We ran WC on the (001) surface of Fe2Si [I4/mmm] (4.4 Å film) and found that its magnetic moment is 1.33 μB/atom.